| compound | symmetry | method | remark | maximum zone-center phonon frequency (no LO-TO splitting) [cm^-1] |
|---|---|---|---|---|
| SrMgYTaO6 | F-43m | SevenNet-l3i5 (machine-learned potential) | without LO-TO splitting | 847 |
| Mn3Si (trimanganese silicide) | P63/mmc | MACE-MPA-0 (machine-learned potential) | not the ground state; without LO-TO splitting | 273 |
| C24H20O4 | P21/c | rVV10 | without LO-TO splitting | 3175 |
| IBrCl2 | P-1 | HSE06+D3(BJ) | without LO-TO splitting | 326 |